Simulation summary

tetragonal CsScBr2Cl in P4/mmm, No. 123 | PBE | average DOS within approximately ±0.2 eV of the Fermi level 0.534 states/eV per atom
hexagonal NbReS2Te2 in P-6m2, No. 187 | r2SCAN+rVV10 | average DOS within approximately ±0.2 eV of the Fermi level 0.982 states/eV per atom
monoclinic HfNb2MoN4 in P2/m, No. 10 | PBEsol | average DOS within approximately ±0.2 eV of the Fermi level 0.267 states/eV per atom
cubic Mn6AlSi in Pm-3, No. 200 | PBE | average DOS within approximately ±0.2 eV of the Fermi level 1.398 states/eV per atom | spin polarisation in the vicinity of the Fermi level 33.30 % | maximum atom-resolved spin moment 0.503 μB
B2 TiRu | PBE | average DOS within approximately ±0.2 eV of the Fermi level 0.272 states/eV per atom | shear modulus (VRH average) 108.1 GPa | E_VRH 277.8 GPa | C11 414.2 GPa | C12 114.9 GPa | C44 86.82 GPa
HfNbC2 in P4/mmm | PBEsol | average DOS within approximately ±0.2 eV of the Fermi level 0.298 states/eV per atom | ⟨vF⟩ 7.073 10⁵ m/s
orthorhombic HfTaNb2Si4 in Pmmm, No. 47, at 20 gigapascals | PBE | average DOS within approximately ±0.2 eV of the Fermi level 0.433 states/eV per atom
rhombohedral Si2CGe in R3m, No. 160 | PBEsol | average DOS within approximately ±0.2 eV of the Fermi level 0.234 states/eV per atom | ⟨vF⟩ 8.121 10⁵ m/s